* GaP (gallium phosphide), oxygen-oxygen pair (OP–OP), charge -2: r2SCAN Bader charge of one P atom 3.5 Å from the defect center -0.82 e, net Bader charge on a single Ga atom 3.9 Å from the defect centre, 3rd highest in value among 3 inequivalent sites there 0.52 e, Ga Bader charge QB (single atom, 3.9 Å from defect centre, 2nd highest value among 3 types there) 0.79 e, Bader charge of one Ga atom 3.9 Å from the defect center (highest of 3 distinct values at that distance) 1.03 e, Bader charge of one P atom 4.0 Å from the defect center -0.79 e, Bader charge of one Ga atom 4.0 Å from the defect center 0.78 e